{"formula": "gas-phase electron-impact dissociative ionization e + CuCl(OH) → CuCl⁺ + OH + 2e", "xc": "r2SCAN-D4//ωB97X-D3(BJ)", "remark": "not checked against measurements", "thermodynamic threshold (T = 0 K) [eV]": 12.87}
{"formula": "gas-phase dissociative ionization e⁻ + HfCl(NMe2)3 → HfCl(NMe2)2⁺ + NMe2 + 2 e⁻", "xc": "PBE0-D3(BJ)//ωB97X-D3(BJ)", "remark": "not checked against measurements", "thermodynamic threshold (T = 0 K) [eV]": 10.01}